First-principles data

Compound & Symmetry & Case & Method & Remark & Isotropic component of the ¹⁷⁷Hf hyperfine tensor [MHz] & ¹⁷⁷Hf anisotropic hyperfine parameter b (A∥ = a + 2b) [MHz] \\
\hline
baddeleyite-type HfO$_{2}$ & - & pair made of a zirconium atom occupying a hafnium lattice site and nitrogen in an interstitial position, charge +2, spin 1/2, about C1 symmetry, nucleus: Hf with 7 O at 2.02 to 2.24 Å and 1 N at 2.59 Å, 2.59 Å from the atom with the most spin & r²SCAN on HSE06 geometries & the isotropic part lacks core polarization & 12.0 & 0.83 \\
ZrHfO$_{4}$ & Pc & pair made of a titanium atom occupying a hafnium lattice site and hydrogen in an interstitial position, polar orthorhombic phase, Hf and Zr in alternate (001) planes, charge 0, spin 1/2, about C1 symmetry, nucleus: Hf with 7 O at 2.02 to 2.26 Å, 3.99 Å from the atom with the most spin & DFT-HSE06 & hardly checked against measurements for such a metal; the isotropic part lacks core polarization & 1.28 & 0.12 \\